compound & symmetry & functional & remark & result \\
\hline
PrB$_{2}$O$_{4}$Cl & P$\bar{1}$, #2 & r²SCAN & - & hole effective mass at 8° from the normal to the ac plane 0.94 m₀; hole eff. mass (2° from a) 8.7 m₀ \\
Na$_{5}$NiO$_{2}$S & P4/mmm, #123 & r²SCAN & - & maximum spin moment within an atomic sphere 0.84 Bohr magnetons \\
TaVW$_{2}$ & F$\bar{4}$3m, #216 & r²SCAN & - & cell volume per atom 15.7 Å³ per atom \\
RhIrO4 & Cmmm & r²SCAN & - & compression modulus 276 GPa \\
Ba$_{2}$PdZn$_{3}$Ga$_{4}$ & P$\bar{4}$m2, #115 & r²SCAN & - & Ba 5d contribution to N(E$_{F}$) in states per eV per Ba atom 0.54; Pd 4d contribution to N(E$_{F}$) in states per eV per Pd atom 0.21; Zn 3d contribution to N(E$_{F}$) in states per eV per Zn atom 0.013; Ga 4s contribution to N(E$_{F}$) in states per eV per Ga atom 0.046; Ga 4p contribution to N(E$_{F}$) in states per eV per Ga atom 0.48 \\
K$_{2}$Ba$_{3}$Br$_{8}$ & Cmmm, #65 & r2SCAN with spin–orbit coupling & - & SOC-induced valence-band spin splitting 0.00 meV; coefficient α of the SOC-induced valence-band spin splitting 0.00 eV Å; spin-orbit-induced spin splitting in the conduction band 0.00 meV; k-linear conduction-band spin-splitting coefficient 0.00 eV Å \\
BaZrH2Cl8 & P-1 & r2SCAN with spin–orbit coupling & - & SOC-induced valence-band spin splitting 0.00 meV; coefficient α of the SOC-induced valence-band spin splitting 0.00 eV Å; spin-orbit-induced spin splitting in the conduction band 0.00 meV; k-linear conduction-band spin-splitting coefficient 0.00 eV Å \\
Zn$_{6}$Ga & R$\bar{3}$, #148 & r²SCAN & - & C$_{abs}$/V of a small sphere in water (400–700 nm) 4.5 μm²/μm³; C$_{abs}$/V of a small sphere in water (700–1350 nm) 2.0 μm²/μm³ \\
NaLiSnAs$_{2}$ & C2/m, #12 & HSE & - & theoretical energy band gap 0.53 eV \\
Rb$_{3}$ThCl$_{7}$ & Cm, #8 & r2SCAN+rVV10 & - & avg. Bader charge (Rb) 0.87 e; avg. Bader charge (Th) 2.64 e; avg. Bader charge (Cl) -0.75 e \\
Ba$_{2}$CaO$_{2}$F$_{2}$ & I4/mmm, #139 & r²SCAN & - & compression modulus 69 GPa \\
RhRuO$_{4}$ & Cmmm, #65 & r²SCAN & - & per-atom electron population of the occupied Rh(4d) states 7.1; occupied Rh 4d band center relative to the Fermi level -3.24 eV; per-atom electron population of the occupied Ru(4d) states 5.9; occupied Ru 4d band center relative to the Fermi level -3.54 eV; per-atom electron population of the occupied O(2p) states 4.8; occupied O 2p band center relative to the Fermi level -4.77 eV \\
PdCuGa6 & C2/m & r²SCAN & - & Pd 4d contribution to N(E$_{F}$) in states per eV per Pd atom 0.17; Cu 3d contribution to N(E$_{F}$) in states per eV per Cu atom 0.11; Ga 4s contribution to N(E$_{F}$) in states per eV per Ga atom 0.049; Ga 4p contribution to N(E$_{F}$) in states per eV per Ga atom 0.32 \\
C10H8ClN3O4 & P-1 & r2SCAN+rVV10 & - & cell volume per atom 10.2 Å³ per atom \\
Zr2Co3Ge4 & Cmce & r²SCAN & - & plasma frequency ω$_{p}$ 2.24 eV; RMS Fermi velocity 2.31 ×10⁵ m/s; electrical resistivity times electron MFP 25.3 ×10⁻¹⁶ Ω m²; lowest plasma frequency ω$_{p}$ 1.92 eV; largest principal plasma frequency 2.68 eV; figure of merit ρλ along the optimal transport axis 17.4 ×10⁻¹⁶ Ω m² \\
RhPd$_{7}$ & Fm$\bar{3}$m, #225 & r²SCAN & - & magnetisation μ$_{0M}$ 0.42 T; spin polarization at the Fermi level -62 % \\
Sr2PdGa5 & Cmcm & r²SCAN & - & Re ε$_{r}$ at 633 nm wavelength -2.1; imaginary part of the relative permittivity at 633 nm 22 \\
AuAgPt6B2 & P6/mmm, #191 & r²SCAN & - & C$_{abs}$/V of a small sphere in water (400–700 nm) 20 μm²/μm³; C$_{abs}$/V of a small sphere in water (700–1350 nm) 3.8 μm²/μm³ \\
NbNiGa & F$\bar{4}$3m, #216 & r²SCAN & - & first-order pressure coefficient of the electronic gap -2.5 meV/GPa; theoretical ∂E$_{g}$/∂(ln V) 0.42 eV; theoretical direct band gap deformation potential ∂E$_{g}$,dir/∂ln V 0.42 eV; bulk modulus B 171 GPa \\
Ag2MnPuO6 & R-3 & r²SCAN & - & cell volume per atom 11.8 Å³ per atom \\
C$_{6}$H$_{8}$ClNO$_{2}$ & P$\bar{1}$, #2 & r2SCAN+rVV10 & - & per-atom electron population of the occupied N(2p) states 3.5; occupied N 2p band centre relative to the VBM -7.09 eV; per-atom electron population of the occupied Cl(3p) states 5.7; occupied Cl 3p band centre relative to the VBM -1.01 eV \\
Sc$_{8}$Ge$_{3}$SiTe$_{4}$ & R$\bar{3}$m, #166 & r²SCAN & metallic, and in good metals electrons carry most of the heat & bulk-to-shear modulus ratio 1.60; P-wave velocity V$_{P}$ 5.15 km/s; shear sound velocity 3.00 km/s; average sound speed v$_{avg}$ 3.33 km/s; Debye temperature 347 K; lower limit of lattice thermal conductivity 0.76 W/mK \\
BaYB12 & Fm-3m & r²SCAN & - & C$_{abs}$/V of a small sphere in water (400–700 nm) 5.0 μm²/μm³; C$_{abs}$/V of a small sphere in water (700–1350 nm) 21 μm²/μm³ \\
KAgTeCl6 & P312 & HSE & - & theoretical E$_{g}$ (direct) 3.69 eV; theoretical band gap with SOC 3.26 eV; theoretical min. direct gap (incl. SOC) 3.29 eV \\